Computed values

| formula | symmetry | system | theory | remark | result |
|---|---|---|---|---|---|
| ZnSnSeTe | Amm2 | - | SOGGA11 | doubtful: it includes the strain energy of another functional's geometry | formation energy -0.1 eV/atom |
| Sr3Ga3Si2SbO14 | P321 | on the lattice of Ba3Ga3Si2SbO14 | hybrid DFT (HSE06) | - | onset of strong absorption (10 per μm) 5.790 eV; reflectance at 589 nm 6.883 %; refractive index at 589 nm 1.711; extinction coefficient at 589 nm 0.000; refractive index at 193 nm 1.902; extinction coefficient at 193 nm 0.241 |
| La₂YAlO₆ | R3̄ | - | MS2 | - | theoretical band gap 4.7 eV |
| ScRhPtSn | I4̄m2 | - | PET-OMAD-S (machine-learned potential) | - | lowest optical phonon at the zone centre (negative if imaginary) 99.23 cm⁻¹ |
| orthorhombic perovskite YScO₃ | - | - | DFT (PBEsol) | doubtful: two programs disagree under PBEsol | extinction coefficient at 193 nm 1.246 |
| BaSrTe2O8 | P-3m1 | - | SevenNet-0 (machine-learned potential) | - | bulk modulus 39 GPa |
| ZrCo₅ | F4̄3m | - | DFT (r2SCAN) | - | formation energy -0.1 eV/atom |
| Fe8Co4SiGe3 | P-43m | - | SevenNet-l3i5 (machine-learned potential) | - | shear modulus (Hill average) 36.63 GPa; Young's modulus (Hill average) 102.6 GPa; elastic constant C11 183.0 GPa; elastic constant C12 166.5 GPa; elastic constant C44 86.52 GPa; Poisson's ratio (Hill average) 0.401 |
| ScIn₃S₆ | R3̄ | +0.5% isotropic strain within the (101̄0) plane | DFT (r2SCAN) | - | electron effective mass 0.19 m_e |
| BaCo6As2 | P4/mmm | +1.6% biaxial strain in the (001) plane | DFT (PBEsol) | - | strain normal to the (001) plane -2.244 % |
| Pb3S2Br2 | C2/m | - | DFT-LDA | doubtful: it includes the strain energy of another functional's geometry | formation energy -0.8 eV/atom |
| VCoSi | Pnma | - | EV93 | - | density of states within about 0.4 eV of the Fermi level 0.714 states/eV per atom |